Simulation summary

We ran DFT-PBEsol on the O_{N} defect (site 3 of 5) in Zr3Hf3CN5 (Pmm2, no. 25) (1 out of 10) and found that its near-Fermi-level density of states (DOS, window half-width ≈ 0.4 eV) is 0.286 states/eV per atom. When Mg substituting for Al in Nb2AlC MAX phase (P63/mmc) (1 in 8) is calculated with DFT-PBEsol, the substitution energy is 1.1 eV. When the P_{Te} defect in Co2CuTe4 (I4_1/amd, no. 141) (1 out of 16) is calculated with OFR2, the near-Fermi-level density of states (DOS, window half-width ≈ 0.4 eV) is 0.410 states/eV per atom. We ran WC on the Nb_{V} defect in MnMoWV (F-43m, no. 216) (1 out of 8) and found that its calculated electronic gap between occupied and empty levels is 0.000 eV. When the Cl_{O} defect (6-fold site) in TaGdNaKO5 (P4/nmm, no. 129) (1 out of 20) is calculated with DFT-PBEsol, the a-axis length is 5.682 Å, the c is 8.412 Å, the avg. dopant–NN distance is 2.508 Å and the change in cell volume per atom is 3.895 %. We ran DFT-HSE06 on a (100) film of ZrPd2Zn2 (about 11 Å thick (on the ordered crystal's own axes), with Au for the outermost Pd) and found that its near-Fermi-level density of states (DOS, window half-width ≈ 0.2 eV) is 0.530 states/eV per atom. We ran DFT-r2SCAN on the Al_{Ge} defect (10-fold site) in Fe6ScGe4 (R-3m, no. 166) (1 out of 16) (remark: not the ground state) and found that its near-Fermi-level density of states (DOS, window half-width ≈ 0.4 eV) is 0.487 states/eV per atom, its degree of spin polarisation around E_F is -18.41 %, its total magnetization of the cell is 62.34 Bohr magnetons and its largest on-site spin moment is 2.784 Bohr magnetons. We ran MACE-MPA-0 (machine-learned potential) on the neutral v_{Ni} defect in Al4CuNi3 (Im-3m, no. 229) (32-atom cell, μ_i = μ_i(pure element)) and found that its formation energy E_f is 1.2 eV. When Sn substituting for Ti in AlB2-type TiB2 (P6/mmm) (1 in 8) is calculated with DFT-PBEsol, the substitution energy is 7.6 eV. We ran DFT-r2SCAN on a Ru5NbSi4(110) slab (P4/mmm, no. 123) (4.1 Å thick layer) and found that its surface energy per unit area is 2.1 J m⁻². When the neutral v_{Se} defect in GaAuSe2 (P4_2/m, no. 84) (32-atom cell, μ_i = μ_i(pure element)) is calculated with DFT-HSE06 (remark: doubtful: it includes the strain energy of another functional's geometry), the formation energy E_f is 1.8 eV. When the neutral Nb_{Sc} defect in NbSc3O (Pm-3m, no. 221) (40-atom simulation cell) is calculated with DFT-r2SCAN, the average nearest-neighbor outward relaxation at the defect site is 0.052 Å and the greatest distance moved by any host atom is 0.176 Å. We ran DFT (LDA) on Ir3Rh3Al2 (Pmmm) and found that its near-Fermi-level density of states (DOS, window half-width ≈ 0.4 eV) is 0.933 states/eV per atom. We ran DFT-r2SCAN on RaSrCdSb2 (Cmc21) and found that its direction-averaged hole mass m_h (harmonic mean) is 0.266 mₑ. When the Pb_{Nb} defect in C15 Cr2Nb (1 out of 8) is calculated with LAK, the near-Fermi-level density of states (DOS, window half-width ≈ 0.4 eV) is 0.818 states/eV per atom. When a 2D sheet of FeMnS2 (P-4m2, no. 115) (2-layer stack) is calculated with rVV10 (remark: doubtful), the net magnetization is 0.2 μB per atom. When the N_{C} defect in ZrHfC (P3m1, no. 156) (1 out of 9) is calculated with OFR2, the substitution energy is -2.0 eV. When the Zn_{Fe} defect in GaFe2Sr3O9 (P-3m1, no. 164) (1 out of 6) is calculated with r²SCAN+rVV10, the substitution energy is 2.2 eV. When a CrFeYSi2(100) slab (I-4m2, no. 119) (5.8 Å thick layer) is calculated with DFT-PBEsol, the near-Fermi-level density of states (DOS, window half-width ≈ 0.2 eV) is 0.676 states/eV per atom, the degree of spin polarisation around E_F is -11.81 % and the largest on-site spin moment is 2.396 Bohr magnetons. We ran WC on Ca substituting for Nb in Nb2O5 (C2/m) (1 in 8) and found that its calculated electronic gap between occupied and empty levels is 0.739 eV. We ran optB88-vdW on Ca3Pd2As4 (C2/m) and found that its near-Fermi-level density of states (DOS, window half-width ≈ 0.2 eV) is 0.333 states/eV per atom. We ran SevenNet-l3i5 (machine-learned potential) on Al substituting for Mn in B2 NiMn (Pm-3m) (1 in 16) and found that its substitution energy is -1.1 eV. When the neutral H_{i} defect in RuNb2Si2 (C2/m, no. 12) (30-atom cell, μ_i = μ_i(pure element)) is calculated with PET-OMat-S+D3(BJ) (machine-learned potential), the formation energy E_f is -0.5 eV. When Ag substituting for Ir in L12 TiIr3 (Pm-3m) (1 in 24) is calculated with BEEF-vdW, the near-Fermi-level density of states (DOS, window half-width ≈ 0.4 eV) is 0.720 states/eV per atom.